Calculated properties

crystal, space group, case, method, remark, result
Si–C bond scission in Si(OH)F2–CH3 (low-k SiCOH cluster model) by HF together with H3O⁺ in water, -, "associative mechanism, not the lowest pathway located, 3 additional explicit waters, preformed etchant complex at 1 mol/L", PBE0-D3(BJ)/SMD//B3LYP-D4, this method missed its lab check, Gibbs free energy barrier at 25 °C (largest rise from the reactants or any preceding minimum) 152.6 kJ mol⁻¹
Cu substituting for Si at the Σ9 (221)[1-10] symmetric tilt grain boundary in fluorite CoSi2, -, one solute atom per 1.27 nm², GGA-PBEsol, not checked against measurements, "E_seg,min (from a substitutional site in bulk CoSi2, negative if bound) -0.62 eV"
α-cristobalite SiO2(101) surface with 4.9 single silanol groups/nm², -, "reaction O-GeH3* + NH3 → O-GeH2(NH2)* + H2 (co-reactant's ligand exchange; following O-H* + Ge2H6 → O-GeH3* + GeH4; the grafted Ge is bonded to one O of the surface; GeH3 = germyl), in-plane supercell area of 1.63 nm²", transition-state theory on HSE06-D3(BJ)//r²SCAN+rVV10, r2SCAN+rVV10 missed its lab check on barriers, log10(kf/s⁻¹) at 300 °C starting from the adsorbed pre-reaction complex -4.8; log10(kf/s⁻¹) at 400 °C starting from the adsorbed pre-reaction complex -2.6
amorphous indium-gallium oxide (1:5 In:Ga), -, "Ga atom (bonded to 4 O; 3.44 Å from the defect) (the lower in coupling of 2 such) at an O vacancy with one H 2.2 Å away (charge -1; as H on metal; the missing O was bonded to 3 Ga; the metals nearest to the vacant site are Ga at 1.5 Å, Ga at 1.6 Å, Ga at 2.2 Å, In at 3.2 Å and Ga at 3.4 Å)", HSE06 on r²SCAN geometries, "such values missed their lab check; a learned potential made the glass; metals trap two of the electrons, and in HSE06 such forms are almost never as stable as charge +1; the sign means little, as η is near 1", ⁷¹Ga quadrupole coupling constant (C_Q) -8.9 MHz
amorphous phase of In-Ga-Zn-O with 1:3:2 cation stoichiometry, -, "O atom (bonded to 1 Ga and 2 Zn; to 1 Ga and 3 Zn without the defect; 2.16 Å from the defect) at interstitial H (charge -1; as a hydroxyl; nearest metals Zn at 2.4 Å, Zn at 2.4 Å, Zn at 2.4 Å, Ga at 2.6 Å and In at 2.7 Å)", HSE06 on r²SCAN geometries, "such values missed their lab check; a learned potential made the glass; metals trap two of the electrons, and in HSE06 such forms are almost never as stable as charge +1; includes a lasting rearrangement of the glass", oxygen-17 quadrupolar coupling C_Q 4.56 MHz
amorphous In-Ga-Zn oxide (In:Ga:Zn = 10:1:1), -, "In atom (bonded to 6 O at 2.09 to 2.28 Å), defect-free, quenched sample 7", LAK on r²SCAN geometries, "such values missed their lab check, which had only other elements; a learned potential made the glass", QCC C_Q for In-115 -190 MHz
interstitial Ru inside the layer in free-standing monolayer 2H-MoS2, -, -, HSE, the same atoms are lower as another defect; such values missed their lab check, (+1/0) defect level above the top of the valence band 0.47 eV; (+1/0) defect level below the bottom of the conduction band 1.75 eV; ε(+1/0) vs. vacuum -5.91 eV; (0/−1) defect level above the top of the valence band 2.58 eV; (0/−1) defect level below the bottom of the conduction band -0.35 eV; ε(0/-1) vs. vacuum -3.80 eV
gas-phase TS for protolytic formation of Si(CH3)3(SCH3) from SiH(CH3)3 and CH3SH with release of H2, -, on the singlet potential energy surface, ωB97X-D3(BJ), -, imaginary frequency magnitude 1091 cm⁻¹; d(Si–H) of the additional bond between the reactants 1.87 Å; Mayer bond index of the additional Si–H bond joining the two reactants 0.19; Hirshfeld group charge Q of the atoms originating from the first reactant 0.12 e
beta-gallium sesquioxide, C2/m, "pair made of Li at the Ga position and Cl at the O position (Li_Ga–Cl_O), charge 0, spin 1/2, on the Ga site with 4 O at a mean 1.84 Å and the O site with 3 Ga at a mean 1.91 Å, about C1 symmetry, nucleus: Ga with 4 O at 1.83 to 1.86 Å, 3.28 Å from the atom with the most spin", PBEsol on HSE06 geometries, "the sign means little, as η is near 1", ⁶⁹Ga quadrupole coupling constant 17.4 MHz
baddeleyite-type hafnium(IV) oxide, -, "pair made of an interstitial H atom and W at the Hf position (H_i–W_Hf), total magnetic moment 0 μB for q = +3 and 1 μB for q = +2", HISS, the pair isn't bound at some charges; this method missed its lab check, (+3/+2) defect level above the top of the valence band 2.95 eV; (+3/+2) defect level below the bottom of the conduction band 3.63 eV
manganese on Al sites in the IrAl(110) / Ta-terminated WC-type TaN(0001) coincidence interface, -, "interfacial solute density of one atom per 1.14 nm², 9:16 surface cells in coincidence at 5.9°, TaN side strained by -0.4% and -4.2%", GGA-PBEsol, "not checked against measurements; an idealized interface, with no sites tried inside the TaN", "E_seg,min (from a substitutional site in bulk IrAl, negative if bound) -0.06 eV"
amorphous Ga-Zn oxide (Ga:Zn = 5:1), -, "O atom (bonded to 1 Ga and 2 Zn; 3.78 Å from the defect) at interstitial H (charge -1; as a hydroxyl; nearest metals Ga at 2.5 Å, Ga at 2.5 Å, Ga at 2.5 Å, Zn at 2.6 Å and Ga at 3.2 Å)", HSE06 on r²SCAN geometries, such values missed their lab check; a learned potential made the glass; metals trap two of the electrons, oxygen-17 quadrupolar coupling C_Q 5.37 MHz
rutile germanium(IV) oxide, -, "interstitial Au atom (Au_i), under the most favourable growth conditions for the dopant, Δμ_Au = 0 eV relative to the elemental phase", r²SCAN with HSE06 band edges, a lower state may be missing; an unsure finite-size correction; not checked against measurements, "defect formation energy ΔHD,q (q = +5, EF = EV) 2.19 eV; defect formation energy ΔHD,q (q = +4, EF = EV) 2.33 eV; defect formation energy ΔHD,q (q = +3, EF = EV) 3.06 eV"
wurtzite AlN, P63mc, "Fe on Al's site, charge 0, spin 5/2, about C3v symmetry, nucleus: N with 4 Al at 1.89 to 1.90 Å, 3.07 Å from the atom with the most spin", r²SCAN on HSE06 geometries, in a test radical the isotropic part was over 25% off the all-electron value, ¹⁴N isotropic hyperfine coupling constant 0.19 MHz; axial part b of the ¹⁴N hyperfine interaction (A∥ = a_iso + 2b) 0.25 MHz
CH3OH* → CH3O* + H* on ethylbenzene-precovered Ru(10-15) (1.8 molecules/nm²), -, "1.69 nm² cell, PhEt: ethylbenzene", RPBE//rev-vdW-DF2, not checked against measurements, reaction energy with each species adsorbed separately -0.84 eV
Zr, P63/mmc, "C trapped at a vacancy, C next to 6 Zr", RPBE on rescaled r²SCAN geometries, not checked against measurements; a site further from the vacancy may bind it more, "binding energy of interstitial carbon to the vacancy excluding ZPE (positive for attraction) -0.05 eV; trapping energy of interstitial carbon at the vacancy (positive if trapping is favourable, including r2SCAN zero-point energy) -0.05 eV"